Calculated properties

Calculations on a (010)-oriented surface of GaAlAs2 (space group Cm) (10.1 Å thick layer) with DFT-LDA yield an ionization potential of 5.2 eV. With GGA-PBEsol, we obtain for the O_i (q = 0) defect in cuprite (Cu2O) (cell size N_atoms = 24) (remark: doubtful: the moment doesn't fit the electron count, so bands are partly filled on this k-mesh) a net spin moment of the cell of 1.671 μB and a largest spin moment on one atom of 0.331 μB. With PET-OMat-S (machine-learned potential), we obtain for a (010)-oriented surface of B27 TiSi (9.1 Å thick layer) a surface energy of 1.9 J/m2. With GGA-PBEsol, we obtain for the V_N (q = 0) defect (site 3 of 3) in YSc4N5 (space group R-3m) (cell size N_atoms = 30) a mean outward shift of the defect site's first shell of neighbours of 0.112 Å and a largest shift of a host atom of 0.112 Å.